Calculated properties

compound  space group  method  formation enthalpy [eV per atom]
Bi1 O9 Pa2 Rb3  P-3m1  r²SCAN  -2.67